Simulation summary

DFT-r2SCAN run on oxygen vacancy with an added fluorine atom near the interface of amorphous Al2O3 deposited on β-Ga2O3(-201), β-Ga2O3, d = 3.3 Å from interface 1 (remark: one site in one model; not checked against measurements) finished: binding energy (positive if bound) relative to interstitial F 4.5 Å into the β-Ga2O3 (Fermi level at the VBM of β-Ga2O3) = 4.71 eV, binding energy (positive if bound) relative to interstitial F 4.5 Å into the β-Ga2O3 (Fermi level at mid-gap of β-Ga2O3) = 4.71 eV, binding energy (positive if bound) relative to interstitial F 4.5 Å into the β-Ga2O3 (Fermi level at the CBM of β-Ga2O3) = 2.92 eV